GGA-PBEsol gives V₂Ru (I4/mmm) a DOS within ~0.4 eV of EF of 0.800 states/eV per atom. r²SCAN predicts that Bi incorporated on the Te sublattice (Bi_Te) (next to 1 Ag and 2 In) in AgIn₄AlTe₈ (P4̄2m) (1/16 substitution) has a substitution energy of 1.19 eV. TM predicts that Sc₅PtPd₂ (Fmmm) has a DOS within ~0.4 eV of EF of 1.123 states/eV per atom. HISS predicts that Sc4Al3N7 (Cm) has a theoretical widest gap in the density of states around EF of 2.244 eV and a theoretical HOMO-LUMO gap of 2.244 eV. r²SCAN predicts that a LaNiAgSi₂(100) slab (P4/nmm) (8.3 Å slab) has a DOS within ~0.2 eV of EF of 0.577 states/eV per atom. GGA-PBEsol gives a Cs₂TaBr₂I₄(110) slab (C2/m) (12.9 Å slab) a DOS within ~0.2 eV of EF of 1.030 states/eV per atom. r²SCAN predicts that Se substituting for P (next to 4 B) in InB3P4 (P-4m2) (6.25% Se) has a unit-cell parameter a of 3.396 Å, a lattice constant c of 10.17 Å, an average distance from the dopant site to its 4 nearest neighbors of 2.185 Å and a change in average atomic volume of 1.259 %. GGA-PBEsol predicts that Pd incorporated on the Hf sublattice (Pd_Hf) (15-fold site) in Hf₅Si₃ (P3̄1m) (1/30 substitution) has a substitution energy of 1.10 eV. r²SCAN predicts that a neutral Nb-site vacancy (V_Nb) (site 1 of 5) in TaNb₁₄Rh (P4/mmm) (32-atom host supercell) has a DOS within ~0.4 eV of EF of 1.117 states/eV per atom. r²SCAN predicts that the (110) surface of MgAgP (F-43m) (10.7 Å film) has a theoretical bandgap energy of 0.34 eV. HSE gives a MnNi₂(001) slab (I4₁/amd) (21.5 Å slab) a magnetic moment per atom of 1.74 Bohr magnetons per atom. r²SCAN predicts that Sc incorporated on the Ca sublattice (Sc_Ca) in CaCu₂O₃ (Pmmn) (1/8 substitution) has a DOS within ~0.4 eV of EF of 0.292 states/eV per atom. r²SCAN+D3(BJ)-ATM predicts that Nb3Rh7 (C2/m) has an average volume per atom of 14.7 Å³ per atom. r²SCAN gives Co₃Sn₄ (R3̄m) a unit-cell parameter a of 4.037 Å and a lattice constant c of 26.58 Å. GGA-PBEsol gives a Mg₃S₂Se(100) slab (Immm) (9.3 Å slab) a VBM depth below vacuum of 4.91 eV. HSE predicts that Pb₃S₂Br₂ (C2/m) has a shortest interatomic distance d_min of 2.737 Å. r²SCAN-L predicts that a neutral Al vacancy (next to 6 Al, 3 Cu, 2 Ni and 3 Pt) in PtNiCuAl3 (P3m1) (36-atom cell) has a DOS within ~0.4 eV of EF of 0.256 states/eV per atom. GGA-PBEsol predicts that a Hf₂MoSi₂(100) slab (P4/mbm) (13.2 Å slab) has a DOS within ~0.2 eV of EF of 0.657 states/eV per atom. rev-vdW-DF2 gives a 2D sheet of BiSeBr (P6₃mc) (3-layer-thick film) (remark: doubtful) a VBM depth below vacuum of 6.68 eV. r²SCAN predicts that a La₂PdO₂(101) slab (I4/mmm) (11.3 Å slab) has an electron affinity of 1.93 eV. GAM gives a RuB(100) slab (Immm) (8.7 Å slab) a DOS within ~0.2 eV of EF of 0.493 states/eV per atom. HSE predicts that a Sc₅Ru₄Pt(101) slab (P4/mmm) (6.2 Å slab) (remark: doubtful) has a workfunction of 3.37 eV. r²SCAN gives a neutral Cd interstitial (Cdᵢ) in Pb₄CdSTe₄ (P1̄) (30-atom supercell, elemental reference states) a defect formation enthalpy ΔHf of 1.88 eV. BEEF-vdW gives HfCu2Al (P63/mmc) a DOS within ~0.2 eV of EF of 0.336 states/eV per atom. GGA-PBEsol predicts that an YbFe₂Ge₂(100) slab (I4/mmm) (3.9 Å slab) has a magnetic moment per atom of 0.73 Bohr magnetons per atom. HSE predicts that Ga incorporated on the Al sublattice (Ga_Al) (3-fold site) in RhAl₃ (P6₃/mmc) (1/24 substitution) has a DOS within ~0.4 eV of EF of 0.170 states/eV per atom. r²SCAN predicts that a SrRhAuGa₂(110) slab (P4/nmm) (6.5 Å slab) has a DOS within ~0.2 eV of EF of 0.467 states/eV per atom. GGA-PBEsol gives a neutral Y-site vacancy (V_Y) (14-fold site) in Y₆NiIn₂ (P6̄2m) (27-atom host supercell) a DOS within ~0.4 eV of EF of 1.213 states/eV per atom. r²SCAN predicts that an InAl₄PSb₄(100) slab (I4̄) (4.8 Å slab) has a surface energy γ of 0.98 J/m². GGA-PBEsol predicts that La₄Au₃Pb (Pmm2) has an average volume per atom of 28.1 Å³ per atom. GGA-PBEsol gives I substituting for Se (6-fold site) in YSc6Se8 (I4/mmm) (1 in 16) a DOS within ~0.4 eV of EF of 0.432 states/eV per atom. HSE predicts that a ZrAg₂In(110) slab (P4mm) (6.8 Å slab) has a DOS within ~0.2 eV of EF of 0.488 states/eV per atom.